rev-vdW-DF2 predicts that the band of the Si-O stretch of O bonded to Mo and Si (mixed with the Mo-O stretch of O bonded to Mo and Si; bend of OH bonded to Si; one mode per cell) at the reacting site after the step O-H* + MoO2Cl2 → O-MoO2Cl* + HCl on OH/H-terminated Si(100)-(2×1) (one of each per dimer, all OH on the same side of the dimer row) (in-plane cell area of 1.2 nm²) (remark: the product may have lower forms) has a harmonic wavenumber of 833 cm-1.

r²SCAN+rVV10 predicts that the band of the symmetric Si-H stretch of SiH2 bonded to I and O (one mode per cell) at the reacting site after the step O-H* + SiH2I2 → O-SiH2I* + HI on α-cristobalite SiO2(101) with a single-silanol density of 4.9 nm⁻² (in-plane cell area of 1.6 nm²) (remark: such values missed their lab check in r2SCAN+rVV10; the product may have lower forms) has a harmonic wavenumber of 2265 cm-1, an anharmonic wavenumber (Morse estimate) of 2187 cm-1 and a harmonic wavenumber with D in place of H of 1619 cm-1.